MgB12H12 (space group Cc); r2SCAN+rVV10; effective electron mass in the b direction 1.0 mₑ; effective mass of electrons along the crystallographic a axis 2.8 mₑ; effective mass of electrons along the ab-plane normal 6.0 mₑ
B2BaNbO6 (space group R-3); r2SCAN; barium electric field gradient (Vzz) 6.00 ×10²¹ V/m²; asymmetry parameter of the electric field gradient at Ba 0.07; abs(CQ) for Ba 34.2 MHz; highest ν_NQR(Ba) 17.1 MHz; niobium electric field gradient (Vzz) -14.4 ×10²¹ V/m²; asymmetry parameter of the electric field gradient at Nb 0.18
Ga5RhSc3 (space group Amm2); r2SCAN; imaginary part of the interband dielectric function at 0.5 eV 35; imaginary part of the interband dielectric function at 0.75 eV 27; imaginary part of the interband dielectric function at 1 eV 31; imaginary part of the interband dielectric function at 1.25 eV 28; imaginary part of the interband dielectric function at 1.5 eV 26; imaginary part of the interband dielectric function at 2 eV 23
Fe3Sb2Ti2 (space group R3m); r2SCAN; mean atomic volume 15.2 Å^3/atom